DFT results

| Compound | Symmetry | Theory | Remark | Mixing enthalpy with respect to C2/c LiSbS2 and C2/c LiSbSe2 [meV per atom] |
|---|---|---|---|---|
| LiSSbSe | #9 | PBEsol | doubtful: the cell and its end members may not have kept one structure | 6.263 |